Simulation summary

## tetragonal Al2 Fe1 Mn1 (101) [I4/mmm], outermost layer Mn, subsurface Al and, on the other side, outermost layer Al, subsurface Fe
DFT-r2SCAN results
average surface formation energy: 2.08 J m⁻²
average isotropic surface stress (positive = tensile): 2.0 N/m

## InN [F-43m], O on N's site, in equilibrium with the phases into which the crystal would decompose
r2SCAN with HSE06 band edges results
remark: further charges may be stable; Its formation energy is below zero at every Fermi level, so either the crystal takes up this defect in bulk, or a competing phase that would limit it isn't listed
ΔH$_{f}$ (E$_{F}$ = E$_{VBM}$ + E$_{g}$/2): -1.05 eV

## cubic Br1 Ga3 Ge3 Na4 O12 (110) [P$\bar{4}$3n], outermost layer a half-occupied layer of Na$_{2}$O$_{2}$Br, subsurface GaGe, from the bulk band edges
DFT-HSE06 results
ionization potential (IP): 8.0 eV

## rhombohedral Ir1 O3 (10$\bar{1}$1) [R$\bar{3}$c], outermost layer a half-occupied layer of O, subsurface O and Ir
DFT-r2SCAN results
tensile surface stress τ averaged over in-plane directions: -0.9 N/m

## monoclinic Mg3 Se2 Te1 [Cc], Li-on-Mg substitution, site 4a at 0.03 0.24 0.5
DD-RSH-CAM results
remark: further charges may be stable
(0/-) defect level above the top of the valence band: 1.12 eV
(0/-) defect level below the bottom of the conduction band: 2.92 eV

## monoclinic Bi1 S2 (110) [C2/m], outermost layer Bi, subsurface S, from the bulk band edges
DFT-HSE06 results
E$_{vac}$ − E$_{CBM}$: 3.7 eV

## triclinic Cd2 Cu1 O8 P2 (011) [P$\bar{1}$], outermost layer Cd, subsurface O, from the bulk band edges
DFT-HSE06 results
ionization potential (IP): 7.5 eV

## cubic ordered Zr$_{0.25}$Ti$_{0.75}$N [Pm$\bar{3}$m], isolated Pd solute atom
DFT-r2SCAN results
remark: it replaces N; with a chemical potential of -2.92 eV for the replaced atom
E$_{sol}$ relative to the pure solute element: 1.83 eV

## rhombohedral DyOF, interstitial H
DFT-HSE06 results
remark: 4f levels left out
(+/-) defect level above the top of the valence band: 3.90 eV
(+/-) defect level below the bottom of the conduction band: 2.76 eV

## orthorhombic Ba2 Cr1 O4 (101) [Pnma], outermost layer 2 O, subsurface Ba
r2SCAN+U results
surface energy per unit area: 0.7 J m⁻²

## monoclinic Ag1 La3 O6 [P2/m], F-on-O substitution, site 2l at 0.5 0.25 0.5, in equilibrium with the phases into which the crystal would decompose
r2SCAN with HSE06 band edges results
remark: further charges may be stable
E$_{form}$ at the VBM (q = +1): -1.25 eV

## monoclinic Ni1 Pt2 Se6 [C2/m]
DFT-HSE06 results
calculated 1L band gap: 1.14 eV

## orthorhombic As1 Ru1 Sb1 (010) [Pmn2$_{1}$], outermost layer As, subsurface Ru
DFT-r2SCAN results
filled surface-state position with respect to the VB maximum: 0.19 eV
tensile surface stress τ averaged over in-plane directions: -0.4 N/m

## monoclinic 6H-perovskite Ba$_{3}$CaIr$_{2}$O$_{9}$ (001), outermost layer BaO$_{3}$, subsurface Ir
DFT-r2SCAN results
electron work function: 4.1 eV

## CuPt-ordered In$_{0.5}$Ga$_{0.5}$P [R3m], O-on-P substitution, site 3a at 0 0 0.62
r2SCAN with HSE06 band edges results
emission FWHM at 300 K for hole capture in charge state 0: 0.29 eV

## monoclinic Bi2 Pd1 Rh1 Sr1 (001) [P2$_{1}$/m], outermost layer Sr, subsurface Bi
r2SCAN+rVV10 results
electron work function: 2.2 eV

## triclinic F1 S2 Sb1 Sr1 [P$\bar{1}$], La-on-Sr substitution, site 2i at 0.27 0.02 0.89, in the growth that favours it most
r2SCAN+rVV10 with HSE06 band edges results
remark: further charges may be stable
E$_{form}$ at the VBM (q = +1): -1.85 eV

## tetragonal GeO$_{2}$, Ga-Sb pair (Ga$_\text{Ge}$–Sb$_\text{Ge}$)
PBE0 results
association energy for (Ga$_\text{Ge}$-Sb$_\text{Ge}$)$^{×}$ formed from Ga$_\text{Ge}$′ + Sb$_\text{Ge}^{•}$ (energy released on pairing): 0.43 eV

## orthorhombic Na2 O2 Pd1 [Immm], Cl-on-O substitution
r2SCAN with HSE06 band edges results
remark: further charges may be stable
(+/0) defect level above the top of the valence band: 1.82 eV
(+/0) defect level below the bottom of the conduction band: 1.29 eV

## tetragonal Fe1 Ga2 Se4 (001) [I$\bar{4}$], outermost layer a half-occupied layer of Ga, subsurface 2 Se, from the bulk band edges
DFT-r2SCAN results
E$_{vac}$ − E$_{CBM}$: 4.6 eV

## rhombohedral O6 Te1 Tl6 (01$\bar{1}$2) [R$\bar{3}$], outermost layer TlO, subsurface Tl
DFT-r2SCAN results
surface energy per unit area: 0.2 J m⁻²

## rhombohedral ordered LiTa$_{0.5}$Nb$_{0.5}$O$_{3}$ [R3], Mg-on-Li substitution, site 3a at 0 0 0.5, in the growth that favours it most
r2SCAN with HSE06 band edges results
remark: further charges may be stable
ΔH$_{f}$ (E$_{F}$ = E$_{VBM}$ + E$_{g}$/2): -1.34 eV

## monoclinic Ag3 In1 O8 P2 [C2/m], neutral Ag vacancy, site 4i at 0.34 0 0.83, Ag-rich
DFT-r2SCAN results
remark: Another defect let the crystal relax to a form that is 3 meV per atom lower, so the crystal is unstable at 0 K
E$_{f}$ (unrelaxed): 1.14 eV
net magnetic moment change Δμ: 0.9 Bohr magnetons

## Fe8N [I4/mmm], (101) surface, ending in N over 3 Fe and, on the other side, ending in 3 Fe over Fe
DFT-r2SCAN results
average surface formation energy: 2.41 J m⁻²
average isotropic surface stress (positive = tensile): 2.0 N/m

## rhombohedral F6 Rh1 Zn1 (01$\bar{1}$2) [R$\bar{3}$], outermost layer F, subsurface 2 F
DFT-r2SCAN results
tensile surface stress τ averaged over in-plane directions: 0.5 N/m

## tetragonal Ag1 Cu1 Ga1 In1 Te4 (001) [I$\bar{4}$], outermost layer a half-occupied layer of Te, subsurface CuIn, from the bulk band edges
r2SCAN+rVV10 results
E$_{vac}$ − E$_{CBM}$: 4.0 eV

## tetragonal ordered Cd$_{0.5}$Zn$_{0.5}$SiP$_{2}$ [I$\bar{4}$], C-on-P substitution, in the growth that favours it most
r2SCAN with HSE06 band edges results
remark: further charges may be stable
ΔH$_{f}$ (E$_{F}$ = E$_{VBM}$ + E$_{g}$/2): 1.85 eV

## triclinic CaB$_{3}$O$_{3}$(OH)$_{5}$·H$_{2}$O (212) [P$\bar{1}$], outermost layer H, subsurface OH (out of BO$_{3}$H$_{3}$), CaOH$_{2}$ (out of CaBO$_{3}$H$_{2}$), a half-occupied layer of O, H, a half-occupied layer of O, BO$_{2}$ (out of CaBO$_{3}$H$_{2}$), BO, BO$_{3}$H$_{3}$, 2 H, BO$_{2}$H$_{2}$ (out of BO$_{3}$H$_{3}$), BO, CaBO$_{3}$H$_{2}$, 2 O and H, from the bulk band edges
r2SCAN+rVV10 results
E$_{vac}$ − E$_{CBM}$: 0.0 eV

## Mg2VN3 [C2/c], (20-1) surface, ending in Mg2VN3 over Mg2VN3
DFT-r2SCAN results
calculated surface band gap: 0.72 eV

## D0c Pt$_{3}$Al (001), outermost layer PtAl, subsurface 2 Pt
DFT-r2SCAN results
electron work function: 5.0 eV

## monoclinic Ni1 O12 P4 Zn1 (100) [C2/c], outermost layer O (out of PO), subsurface a half-occupied layer of Ni, O, P (out of PO) and O, from the bulk band edges
r2SCAN+U results
E$_{vac}$ − E$_{CBM}$: 4.1 eV

## hexagonal Al3 Ir1 La3 Si2 (10$\bar{1}$0) [P$\bar{6}$2m], outermost layer La, subsurface Si
DFT-r2SCAN results
electron work function: 2.6 eV